[PET-OMat-S (machine-learned potential)] Mg4HgSn3S6Te2 (I4mm) (remark: doubtful: the cell and its end members may not have kept one structure): energy of mixing from Hg2Mg2S3Te and Sn2Mg2S3Te in the P4mm structure = -3.639 meV/atom